Cs2Ge2O3 [R-3m] / r2SCAN+rVV10 / formation energy from the elements -1.6 eV per atom
YLiSe2 [P4/mmm] / PBEsol / formation energy from the elements -1.6 eV per atom